Computed values

1. SiO2(0001) (α-quartz, 9.7 geminal SiOH/nm²), etch step (*O)2SiF2 + H2O(g) + H2O(g) → (*O)SiF2(OH) + *OH + H2O(g) (H2O breaking the Si-O back bond, with a second H2O as the proton's relay), lateral cell size: 1.44 nm²: HSE06-D3(BJ)//r2SCAN+rVV10 with a ωB97M-V cluster correction (remark: not checked against measurements) co-adsorption energy of both molecules before reaction (negative if bound) -1.16 eV, reaction energy (from the separated reactants to the separated products) 0.07 eV, reaction energy (from the separated reactants to the adsorbed products, before desorption) -0.52 eV